HfSbH (space group P-6m2, hexagonal) by r²SCAN -> calculated band gap volume deformation potential 0.70 eV, hydrostatic pressure coefficient of Eg -6.0 meV per GPa, calculated dE_g^dir/d ln V 0.70 eV
TeS2 (space group R-3m) by r2SCAN+D3 -> calculated band gap volume deformation potential 0.82 eV, hydrostatic pressure coefficient of Eg -31.0 meV per GPa, calculated dE_g^dir/d ln V 3.35 eV
Sr4Ti3Nb2O15 (space group R-3m, rhombohedral) by r²SCAN -> calculated band gap volume deformation potential -2.20 eV, hydrostatic pressure coefficient of Eg 11.4 meV per GPa, calculated dE_g^dir/d ln V -2.25 eV
MgGa2SnN4 (space group Pmn21, orthorhombic) by r²SCAN -> calculated band gap volume deformation potential -5.31 eV, hydrostatic pressure coefficient of Eg 32.8 meV per GPa, calculated dE_g^dir/d ln V -5.31 eV
RuTeSe (space group P213) by r2SCAN+rVV10 -> calculated band gap volume deformation potential 1.31 eV, hydrostatic pressure coefficient of Eg -9.6 meV per GPa, calculated dE_g^dir/d ln V 0.82 eV